Li<sub>2</sub>MnSnSe<sub>4</sub> (I-4), neutral tin vacancy, 32-atom supercell, referenced to the pure elements | HSE06 hybrid DFT (remark: doubtful: it includes the strain energy of another functional's geometry) | energy of formation 6.17 eV
InGaPSb (P3m1), substitutional sulfur on the phosphorus site, on 1 of 9 sublattice sites | HSE06 hybrid DFT | theoretical largest eigenvalue gap in the neighborhood of the Fermi level 0.283 eV | theoretical occupied-unoccupied gap 0.000 eV
rock-salt hafnium(IV) carbide, substitutional bismuth on the hafnium site, on 1 of 16 sublattice sites | r2SCAN+SOC | DOS within ~0.4 eV of E<sub>F</sub> 0.195 states/eV per atom
In2CrTeO8 (Cmmm, no. 65), F substitutional on O (FO) (next to 1 Cr), 1-in-16 replacement | DFT (PBEsol) | DOS within ~0.4 eV of E<sub>F</sub> 0.203 states/eV per atom | degree of spin polarisation around E<sub>F</sub> 88.76 % | total spin magnetic moment of the cell 4.984 μ_B | largest local magnetic moment (spin contribution) 2.233 μ_B
SrIr<sub>2</sub>Si<sub>2</sub>, thin film exposing the (100) face, slab thickness of about 8 Å, indexed in the ordered cell, Ir atoms nearest the surface replaced with Ni | DFT (PBEsol) | mean nearest-neighbour (NN) spacing 2.522 Å | thickness t measured between outermost atomic centres 6.554 Å | nearest-neighbour distance from a substitution site to the rest of the slab 2.327 Å
CaPtPdGa<sub>2</sub> (I-4m2), substitutional germanium on the gallium site, on 1 of 10 sublattice sites | HSE06 hybrid DFT | DOS within ~0.4 eV of E<sub>F</sub> 0.391 states/eV per atom
Sr<sub>3</sub>GaO (Pm-3m) | HSE06 hybrid DFT | DOS within ~0.4 eV of E<sub>F</sub> 0.557 states/eV per atom
Zr2InN (P63/mmc), P substituting for N, 1 in 8 | r2SCAN meta-GGA | energy of substitution 1.78 eV